* NbTaO5 in P2_1/m, (001) biaxial strain, ε = +0.8%: PET-MAD-S 1.6 (machine-learned potential) energy difference ΔE with respect to the unstrained lattice 1.324 meV/atom, mean in-plane stress σ_∥ (positive = tensile) 1.868 GPa
* Mo3WS5Se3 in Pm, +2% [010] uniaxial strain: GFN1-xTB (tight binding) (remark: doubtful: it relaxed to a cell whose proportions differ from the given one's by over 8%) energy difference ΔE with respect to the unstrained lattice 3.143 meV/atom, uniaxial stress (tension positive) 2.684 GPa
* Ni2Pt5CoFe2 in P4mm, (100) biaxial strain, ε = +1%: EAM (force field) energy difference ΔE with respect to the unstrained lattice 2.198 meV/atom, mean in-plane stress σ_∥ (positive = tensile) 2.762 GPa
* Zn5MgO6 in Cm, under biaxial strain of +2.4% in the (001) plane, other dimensions fixed: PBE (remark: doubtful) energy difference ΔE with respect to the unstrained lattice 11.99 meV/atom
* Ga2In4P3As3 in Cm, applied [001]–[010] shear of +5.4%: PBEsol energy difference ΔE with respect to the unstrained lattice 5.129 meV/atom, σ_shear 1.225 GPa
* Zn3Ba2As2O2 in I4/mmm, (100) biaxial strain, ε = +1.5%: PBEsol energy difference ΔE with respect to the unstrained lattice 2.588 meV/atom, mean in-plane stress σ_∥ (positive = tensile) 1.705 GPa
* GaIn3SbAs3 in R3m, (0001) biaxial strain, ε = +1%: r2SCAN+D3(BJ) energy difference ΔE with respect to the unstrained lattice 2.125 meV/atom, mean in-plane stress σ_∥ (positive = tensile) 1.227 GPa
* SnGe2Si3N8 in Pm, (001) biaxial strain, ε = -2.4%: PBEsol energy difference ΔE with respect to the unstrained lattice 13.85 meV/atom, mean in-plane stress σ_∥ (positive = tensile) -7.756 GPa
* Ga3AlP4 in P-43m, (001) biaxial strain, ε = +1.2%: GFN1-xTB (tight binding) energy difference ΔE with respect to the unstrained lattice 2.025 meV/atom, mean in-plane stress σ_∥ (positive = tensile) 1.210 GPa
* rocksalt PbTe in Fm-3m, (001) biaxial strain, ε = -1%: SevenNet-0 (machine-learned potential) energy difference ΔE with respect to the unstrained lattice 2.368 meV/atom, mean in-plane stress σ_∥ (positive = tensile) -1.097 GPa
* Nb6W in Fmmm, -1.2% [100] uniaxial strain: MACE-MPA-0 (machine-learned potential) energy difference ΔE with respect to the unstrained lattice 1.727 meV/atom, uniaxial stress (tension positive) -2.561 GPa
* NbTiN2 in P4/mmm, -2% [100] uniaxial strain: PBE (remark: doubtful) energy difference ΔE with respect to the unstrained lattice 3.888 meV/atom
* spinel Ga2MnO4, +1.5% [110] uniaxial strain: MACE-MPA-0+D3(BJ) (machine-learned potential) energy difference ΔE with respect to the unstrained lattice 1.205 meV/atom, uniaxial stress (tension positive) 2.318 GPa
* SnSi5 in P2_1/m, (001) biaxial strain, ε = -2%: PET-MAD-S 1.6 (machine-learned potential) energy difference ΔE with respect to the unstrained lattice 9.244 meV/atom, mean in-plane stress σ_∥ (positive = tensile) -3.369 GPa
* Ta3SbO10 in Pm, +1.5% [010] uniaxial strain: PET-OMat-S+D3(BJ) (machine-learned potential) energy difference ΔE with respect to the unstrained lattice 5.685 meV/atom, uniaxial stress (tension positive) 8.914 GPa
* PbO, sheet, +2% uniaxial strain along a shortest lattice vector: LAK (remark: doubtful: the cell isn't fully relaxed) energy difference ΔE with respect to the unstrained lattice 0.205 meV/atom, σ_2D (uniaxial, tensile positive) 0.030 N/m